Sc3InAlN5 (R3m, rhombohedral), neutral Al on the Sc site (Al_Sc) (site 3 of 3), 30-atom cell | GGA-PBE | calculated widest DOS gap near the Fermi level E_F: 1.188 eV | calculated energy gap between occupied and unoccupied states: 1.188 eV
half-Heusler ZrNiSn (F-43m), Cu substituting for Ni, 12.5% Cu | GGA-PBEsol (remark: doubtful) | cell spin magnetic moment: 0.220 μ_B | highest spin magnetic moment among all atomic sites: 0.012 μ_B
TiTaSi4 (F222), In substituting for Si (10-fold site), 1 in 24 | r2SCAN+SOC | density of electronic states g(E) within roughly 0.4 eV on either side of the Fermi level: 0.253 states/eV per atom
GeSe2 (110) surface (I-42d, tetragonal), 10.7 Å film | GGA-PBE | ionization potential: 6.1 eV
Hf2Pt2Se3STe4, free-standing 2D crystal | HSEsol (remark: doubtful: the cells may differ in a second way, such as a distortion that only some of them made, so their differences needn't come from the stated change) | calculated energy gap: 0.4 eV
Al4PSb2As (Pmm2, orthorhombic) | HSE06@PBE | calculated energy gap: 1.3 eV
PdSeS (P2_1/c, monoclinic) | GGA-PBE | density of electronic states g(E) within roughly 0.4 eV on either side of the Fermi level: 0.251 states/eV per atom
InSbSTe2 (R3m, rhombohedral), free-standing 2D crystal, 1 layer | r2SCAN+D3(BJ) (remark: doubtful) | E_vac − E_CBM: 4.9 eV
rhombohedral Sb2Se3 (R-3m), sheet, 1 layer | revPBE | calculated direct band gap: 0.913 eV [expt.: bulk Sb2Se3 (phase not stated): smallest direct gap 1.17 eV (polycrystal, stoichiometric)]
TaNb2HfC3 (R3m, rhombohedral), neutral Hf vacancy (V_Hf), 28-atom cell, from the pure elements | GGA-PBE | defect formation enthalpy ΔH_f: 3.8 eV
Sr2SeS (P4/mmm) | r2SCAN+D3(BJ) | formation energy referenced to the Fm-3m phases of SrS and SrSe: 14.10 meV per atom
monoclinic GaAlO3 (100) surface, 5.8 Å film | RPBE | E_vac − E_CBM: 3.3 eV
TaNbC2 (P-6m2, hexagonal) | GGA-PBEsol | cell length a: 3.025 Å | c: 5.712 Å
rocksalt ZnO (110) surface, 6.0 Å film | HSE | ionization potential: 6.2 eV [expt.: ZnO (P63mc): ionisation energy 7.82 eV (photothreshold)]
4H-Ge, neutral native Ge interstitial (Ge_i), 32-atom cell, from the pure elements | SevenNet-0 (machine-learned potential) | defect formation enthalpy ΔH_f: 1.4 eV
Mg2Cd2CaZnO6 (Cm, monoclinic) | r²SCAN | one-third of the trace of the high-frequency dielectric tensor: 3.771 | orientationally averaged refractive index in the long-wavelength limit: 1.942